DFT results

Task: estimate the r2SCAN (VASP) result for Ge on Si's site at the extrinsic stacking fault on (111) in Si (Fd-3m) (charge 0).
Answer: Q$_{Bader}$(Ge), site nearest the fault plane -0.4 e, closest germanium–silicon contact at the position nearest the plane of the fault 2.386 Å, off-center displacement of Ge at the site closest to the fault plane 0.00 Å, net atomic charge of Ge from Bader analysis, far from the fault -0.4 e, shortest Ge–Si bond length far from the fault 2.391 Å and Ge off-site displacement (far from the fault plane) 0.00 Å

Q: What does DFT (PBEsol) give for the band of the Hf-Cl stretch of Cl bonded to Hf (the lower in wavenumber of 2 such; one mode per cell) at the reacting site after the step O-HfCl3* + N2H4 → O-HfCl2(NHNH2)* + HCl (earlier: HfCl4 binds at O-H and loses Cl as HCl) on OH-terminated α-cristobalite SiO$_{2}$(101) with 4.9 single Si-OH groups per nm² (cell area 1.6 nm²) (remark: such values missed their lab check in r2SCAN+rVV10; the product may have lower forms; less sure, as it couples to atoms that were held)?
A: The harmonic frequency is 312 1/cm.

Q: What does ωB97X-D3(BJ) give for the reactant complex of the gas-phase protolysis Al(C2H5)3 + HCOOH → Al(C2H5)2(HCOO) + C2H6 (singlet)?
A: The Al-C bond length (bond that breaks during the reaction) is 2.01 Å, the Al-C Mayer bond order (bond broken by the reaction) is 0.90, the H-O bond length (bond that breaks during the reaction) is 1.00 Å, the H-O Mayer bond order (bond broken by the reaction) is 0.88, the distance between the Al and O atoms that become bonded in the reaction is 2.00 Å and the Al–O Mayer BO (bond made in the reaction) is 0.45.

Task: estimate the PBEsol (partly with r2SCAN force constants) + T-matrix and Boltzmann transport result for Be on Si's site in 3C-SiC (F-43m) (charge -1, 1 unpaired electron, no free-carrier scattering, 1e20 defects/cm³) (remark: the same calculation in r2SCAN missed its lab check on dopants that give free carriers; the defect's scattering is probably a little low; leaves out scattering by the defect's spin or reorientation; may not be converged in the phonon mesh; from a small supercell, whose images affect the defect strongly; sensitive to a small gap between the defect's levels).
Answer: decrease in the lattice contribution to the thermal conductivity at 300 K 42 % and 1/κ$_{defective}$ − 1/κ$_{pristine}$ at 300 K 1.5 m K/kW

Task: estimate the r2SCAN meta-GGA result for interstitial H in amorphous In-Zn oxide (In:Zn = 1:1) (Fermi level at the conduction band minimum, against ½H2) (remark: a learned potential made the glass; not checked against measurements; some of its traps are shallow in r2SCAN, and may ionise in a larger cell).
Answer: std. dev. of formation energy over sites, q = -1 0.53 eV and standard deviation of the formation energy over sites in charge state -1 (only hydride configurations counted for charge -1) 0.34 eV

Q: What does optB88-vdW//r2SCAN+rVV10 give for the reaction N-H* + Hf(NO3)4 → N-Hf(NO3)3* + HNO3 at a full inhibitor layer of acetylacetone (enol) (bound by Hacac + NH2* → C5H7O2* + NH3; 3.4 per nm²), less one molecule per cell, on amorphous Si$_{3}$N$_{4}$ with surface densities of 4.3 NH$_{2}$ and 4.3 NH per nm² (1.16 nm² supercell) (remark: not checked against measurements; from a constrained structure, not a true saddle; its edge-sharing tetrahedra may be unusually reactive; one patch of a glass that a learned potential made; the slab has a lower form; the true top may be higher)?
A: The TS energy relative to separated reactants is 0.90 eV, the activation barrier from the adsorbed state is 2.73 eV and the shift of the transition-state energy by the inhibitor, inhibited less uninhibited surface, each at its best site is 1.72 eV.

Task: estimate the HSE06 hybrid DFT result for an O vacancy near the interface of amorphous SiO2 on amorphous InGaZnO4 (3.2 Å into the amorphous SiO2 from interface 1, at a site bonded to 2 Si, Fermi level at the VBM of amorphous InGaZnO4, against O2 molecules) (remark: one site in one model; includes a wider rearrangement of the stack; not converged with the cell's size; not checked against measurements).
Answer: ΔH$_{f}$ (q = +2) -0.67 eV

Q: What does r2SCAN-D4//ωB97X-D3(BJ) give for the metathesis reaction VOCl$_{3}$ + Al(CH$_{3}$)$_{3}$ → VO(CH$_{3}$)Cl$_{2}$ + Al(CH$_{3}$)$_{2}$Cl in the gas phase (remark: not checked against measurements)?
A: The activation enthalpy ΔH‡ at 298 K for the singlet pathway from isolated reactants is -27.7 kJ mol⁻¹.

Q: What does r2SCAN meta-GGA give for an In atom (bonded to 5 O; 2.82 Å from the defect) at interstitial H (charge -1; as a hydroxyl; nearest metals Ga at 2.4 Å, In at 2.5 Å, Zn at 2.5 Å, In at 2.8 Å and In at 2.8 Å) in amorphous InGaZnO4 (cooled at 270 K/ps) (remark: not checked against measurements; a learned potential made the glass; metals trap two of the electrons, and in HSE06 such forms are almost never as stable as charge +1; includes a lasting rearrangement of the glass; without the cell's charged background, about 0.2 eV higher per unit of positive charge; with the core hole its sign may differ)?
A: The In 1s binding energy shift in the initial-state approximation, relative to the In mean in the pristine film is -0.15 eV and the initial-state In 1s core-level binding energy shift relative to the same atom in the defect-free structure is -0.19 eV.

Task: estimate the scalar-relativistic MP2 result for the molybdenum–iridium neutral-atom pair in isolation (lowest state identified, atoms colliding head-on, vs. initial relative kinetic energy) (remark: not checked against measurements; lacks spin-orbit coupling, which matters here).
Answer: distance of closest approach at 30 eV 1.373 Å and distance of closest approach at 100 eV 1.163 Å

Task: estimate the HSE06 (relaxed in HSE06) result for H interstitial in 3:2:1 (In:Ga:Zn) amorphous In-Ga-Zn oxide (remark: a learned potential made the glass; not checked against measurements).
Answer: σ over sites of the lowest single-hop barrier, proton hopping to another O, charge +1 0.28 eV

Q: What does RPBE give for the asymmetric 21.8° grain boundary (1 -5 3)/(1 -17 5) (Σ21) in fcc Cu (remark: not checked against measurements)?
A: The grain boundary energy is 0.65 J m⁻².

Task: estimate the HSE06 on r2SCAN geometries result for an extra Zn atom in organosilicate glass (SiCOH) with two methyl groups to three Si (charge 0, mean over cells) (remark: not checked against measurements; the glass is a bond-switching model; a lower path may be missing).
Answer: ΔE‡ for 10 Å migration from the lowest-energy site 1.14 eV

Task: estimate the PBE0-D3(BJ)//ωB97X-D3(BJ) result for the gas-phase dissociative ionization e⁻ + ZrCp(NMe2)3 → Zr(NMe2)3⁺ + Cp + 2 e⁻ (remark: not checked against measurements).
Answer: reaction threshold energy from thermochemistry at 0 K 9.15 eV

Q: What does transition-state theory on r2SCAN+rVV10 give for a single H adatom on Al(111) (remark: this method missed its lab check on barriers; only a scale, as the barrier is under 3 kT)?
A: The jump rate per path along the easiest diffusion direction at 400 °C is 1.6e+12 s⁻¹.

Q: What does transition-state theory on HSE06-D3(BJ)//r2SCAN+rVV10 give for the reaction O-Hf(C5H5)(NMe2)2* + H2O → O-Hf(C5H5)(NMe2)(OH)* + HNMe2 (co-reactant's ligand exchange; following O-H* + HfCp(NMe2)3 → O-Hf(C5H5)(NMe2)2* + HNMe2; the grafted Hf is bonded to two O and one OH of the surface) on hydroxylated monoclinic HfO2(001), with 7.6 bridging OH per nm² (1.06 nm² cell) (remark: r2SCAN+rVV10 missed its lab check on barriers; a higher saddle may lie on the way; the barrier may be largely the molecule's release from another site)?
A: The log10 of the reaction rate per free site in s⁻¹ from the gas at 1 Torr and 100 °C is 0.6, the log10 of the reaction rate per free site in s⁻¹ from the gas at 1 Torr and 200 °C is 0.8, the log10 of the reaction rate per free site in s⁻¹ from the gas at 1 Torr and 300 °C is 1.0, the log10 of the reaction rate per free site in s⁻¹ from the gas at 1 Torr and 400 °C is 1.1, the base-10 logarithm of the rate constant (s⁻¹) at 100 °C, with the adsorbed state as the initial state is 0.9 and the base-10 logarithm of the rate constant (s⁻¹) at 200 °C, with the adsorbed state as the initial state is 3.4.